DFT results

A (0001)-oriented surface of tsumoite (BiTe) (outermost layer Te, subsurface Bi, Te, Bi, Te and Bi) was studied in r2SCAN+rVV10, where its surface energy equals 0.15 J/m2.
Within HSE06, the (110) surface of Cu2GaAlSe4 [I-4] (ending in CuGaSe2 over CuAlSe2, from the bulk band edges) is found to have an ionization energy of 5.76 eV.